Simulation summary

crystal, case, functional, remark, result
"bare tetragonal SrTiO3(001), TiO2-ended", "ordered monolayer of the thiol C12H26S (R-SH → RS* + H*, R = dodecyl, H* on a surface anion), 3.3 molecules/nm², 1 per cell", BEEF-vdW on rev-vdW-DF2 geometries, this kind of calculation missed its lab check; such changes were mostly too negative, "change in work function on coating (the step in the vacuum level, with no band bending) 0.26 eV"
bare rutile SnO2(110), "ordered monolayer of the alcohol C12H26O (R-OH → RO* + H*, R = dodecyl, H* on a surface anion), 3.11 molecules per nm², 2 per cell", r²SCAN+rVV10 on rev-vdW-DF2 geometries, this kind of calculation missed its lab check; sensitive to the slab's thickness; such changes were mostly too negative, "change in work function on coating (the step in the vacuum level, with no band bending) -1.22 eV"
adsorbate-free Al(111) surface, "ordered monolayer of the alcohol C8H18O (R-OH → RO* + ½ H2, R = octyl), 3.63 molecules/nm², 1 per cell", optB88-vdW on rev-vdW-DF2 geometries, this kind of calculation missed its lab check; such changes were mostly too negative; noisy by about 0.05 eV; a thicker slab binds a little more weakly, change in work function on coating -1.39 eV
adsorbate-free Ni(111) surface, "ordered monolayer of the phosphonic acid C12H11O3P (R-PO(OH)2 → RPO3H* + ½ H2, R = biphenyl-4-yl), 3.21 molecules/nm², 1 per cell", r²SCAN+rVV10 on rev-vdW-DF2 geometries, this kind of calculation missed its lab check; such changes were mostly too negative, change in work function on coating -1.16 eV
bare Ir(111), "ordered monolayer of the phosphonic acid C18H39O3P (R-PO(OH)2 → RPO3H* + ½ H2, R = octadecyl), 4.49 molecules per nm², 2 per cell", optB88-vdW on rev-vdW-DF2 geometries, "this kind of calculation missed its lab check; such changes were mostly too negative; noisy by about 0.05 eV; a proton has passed between the heads, so the equation gives their average form", change in work function on coating -2.39 eV
clean AlN(10-10) surface, "ordered monolayer of the sulfonic acid C18H38O3S (R-SO3H → RSO3* + H*, R = octadecyl, H* on a surface anion), 4.32 molecules/nm², 2 per cell", optB88-vdW on rev-vdW-DF2 geometries, this kind of calculation missed its lab check; such changes were mostly too negative, "change in work function on coating (the step in the vacuum level, with no band bending) -0.73 eV"
adsorbate-free Pt(111) surface, "ordered monolayer of the thiol C12H23F3S (R-SH → RS* + ½ H2, R = 12,12,12-trifluorododecyl), 4.28 molecules/nm², 2 per cell", r²SCAN+rVV10 on rev-vdW-DF2 geometries, this kind of calculation missed its lab check; such changes were mostly too negative, change in work function on coating -0.46 eV
adsorbate-free Ta(110) surface, "ordered monolayer of the sulfonic acid C12H26O3S (R-SO3H → RSO3* + ½ H2, R = dodecyl), 3.72 molecules/nm², 2 per cell", r²SCAN+rVV10 on rev-vdW-DF2 geometries, this kind of calculation missed its lab check; such changes were mostly too negative, change in work function on coating -2.95 eV